First-principles data

Task: estimate the r²SCAN result for diffusive transport of niobium in the bulk of rhodium (remark: this method missed its lab check).
Answer: energy of substitutional Nb above the most favourable Nb configuration there 0.00 eV and substitutional niobium–rhodium vacancy pair energy relative to the most stable niobium state there 1.70 eV